Computed values

Q: What does DFT-PBEsol give for Ga2In6Sb5PAs2 [No. 8]?
A: The mixing energy relative to GaIn3P3As and GaIn3Sb3As in the Pm structure is 15.44 meV/atom.

Q: What does DFT (r2SCAN) give for GaIn3Sb2PAs [Pm]?
A: The mixing energy relative to GaIn3P3As and GaIn3Sb3As in the Pm structure is 28.26 meV/atom.